First-principles data

gaseous SeCl(NCO), name: chloro(isocyanato)selenium | r2SCAN-D4//ωB97X-D3(BJ) (remark: not checked against measurements) | vertical ionization energy 8.91 eV | adiabatic ionization energy 8.80 eV | vertical electron affinity 0.86 eV | adiabatic electron affinity 2.46 eV | anion vertical detachment energy 3.51 eV
gaseous BaF2, name: barium difluoride | CCSD(T)//ωB97X-D3(BJ) (remark: not checked against measurements) | vertical ionization energy 11.29 eV | adiabatic ionization energy 10.37 eV | vertical electron affinity 0.50 eV | adiabatic electron affinity 0.57 eV | anion vertical detachment energy 0.62 eV
gaseous GeBr2, name: dibromogermylene | CCSD(T)//ωB97X-D3(BJ) | vertical ionization energy 9.93 eV
gaseous WMe3, name: trimethyltungsten | r2SCAN-D4//ωB97X-D3(BJ) (remark: not checked against measurements) | vertical ionization energy 7.10 eV | vertical electron affinity 0.20 eV | adiabatic electron affinity 0.24 eV | anion vertical detachment energy 0.23 eV